Simulation summary

Calculations on Ta randomly substituted for Ru in elemental ruthenium in P6₃/mmc, no. 194 (6.2 defects per 100 lattice sites) with r²SCAN on PBEsol geometries yield an electronic density of states at the Fermi energy, N(EF) of 0.76 states/(eV atom).
With RPBE on rescaled r²SCAN geometries, we obtain for a suspended 1.03 nm diameter [21̄1̄0]-oriented nanowire of titanium in P6₃/mmc, no. 194 (periodic cell containing 14 atoms) (remark: a lower magnetic state may have been missed) an electronic density of states at the Fermi energy, N(EF) of 1.25 states/(eV atom).
Calculations on a suspended (100)-oriented film, 1.08 nm in thickness, of platinum dialuminide in Fm3̄m, no. 225 (7-atomic-layer slab with two Al-terminated surfaces) with r²SCAN yield an electronic density of states at the Fermi energy, N(EF) of 0.501 states/(eV atom).
Calculations on randomly placed Nb atoms on Ir sites in Ir in Fm-3m (5.8 per 100 lattice sites) with LDA on PBEsol geometries yield an electronic density of states at the Fermi energy, N(EF) of 0.85 states/(eV atom).
With r²SCAN, we obtain for a suspended 0.49 nm diameter [001]-oriented nanowire of ditantalum silicide in I4/mcm, no. 140 (modeled as a periodic Ta₄Si₂ cell of 6 atoms) (remark: magnetic here, unlike the bulk, perhaps spuriously; another spin state competes) a broadened density of states at the Fermi level (EF in the band gap) of 0.256 states/(eV atom).
Calculations on randomly placed Zn atoms on Mo sites in Mo in Im-3m (6.0 per 100 lattice sites) with GGA-PBEsol yield an electronic density of states at the Fermi energy, N(EF) of 0.59 states/(eV atom).
With r²SCAN, we obtain for a suspended 0.61 nm diameter [111]-oriented nanowire of tantalum(IV) carbide in Fm3̄m, no. 225 (modeled as a periodic Ta₁₀C₁₀ cell of 20 atoms) (remark: magnetic here, unlike the bulk, perhaps spuriously) an electronic density of states at the Fermi energy, N(EF) of 0.248 states/(eV atom).
With PBEsol + non-self-consistent spin-orbit coupling on rescaled r²SCAN geometries, we obtain for a suspended (100)-oriented film, 1.42 nm in thickness, of Mo₃Al in Pm3̄n, no. 223 (slab of 11 atomic layers ending in aluminum/molybdenum planes on both sides) an electronic density of states at the Fermi energy, N(EF) of 0.589 states/(eV atom).
With GGA-PBEsol, we obtain for Ge randomly substituted for Al in copper dialuminide in I4/mcm, no. 140 (4% of Al sites, equivalent to 2.9 per 100 total lattice sites) an electronic density of states at the Fermi energy, N(EF) of 0.32 states/(eV atom).
Calculations on a free-standing 1.19 nm thick (111) film of Ag in Fm-3m (5 atomic layers, with 6.9 F atoms/nm² adsorbed in an ordered layer on the top face) with RPBE on rescaled r²SCAN geometries yield a density of states at the Fermi energy per conductor atom of 0.276 states/(eV atom).
Calculations on a suspended (010)-oriented film, 0.62 nm in thickness, of titanium disilicide in Fddd, no. 70 (a < b < c, 9 atomic layers thick, both surfaces Si-terminated and cut 0.72 Å above the next Ti layer, ordered F adlayer of 4.9 atoms/nm² on the top surface) with r²SCAN yield a density of states at the Fermi energy per conductor atom of 0.286 states/(eV atom).
With PBEsol on rescaled r²SCAN geometries, we obtain for a free-standing 0.97 nm diameter [0001] nanowire of Pt2Al3 in P-3m1 (24 atoms per repeat, as Al14Pt10) an electronic density of states at the Fermi energy, N(EF) of 0.375 states/(eV atom).
With PBEsol on rescaled r²SCAN geometries, we obtain for a free-standing 1.13 nm thick (100) film of HfN in Fm-3m (5 atomic layers) an electronic density of states at the Fermi energy, N(EF) of 0.300 states/(eV atom).
With RPBE on rescaled r²SCAN geometries, we obtain for a suspended (0001)-oriented film, 0.71 nm in thickness, of tungsten monocarbide in P6̄m2, no. 187 (thickness 5 atomic layers, two W-terminated surfaces, plus an ordered top-side H adlayer, areal density 6.8 at./nm²) a density of states at the Fermi energy per conductor atom of 0.461 states/(eV atom).
With GGA-PBEsol, we obtain for F atoms dispersed at random in the lattice interstices of elemental tantalum in Im3̄m, no. 229 (6.0 defects per 100 lattice sites) an electronic density of states at the Fermi energy, N(EF) of 1.0 states/(eV atom).
Calculations on Sb randomly substituted for Rh in metallic rhodium in Fm3̄m, no. 225 (12.0 defects per 100 lattice sites) with LDA on PBEsol geometries yield an electronic density of states at the Fermi energy, N(EF) of 1.2 states/(eV atom).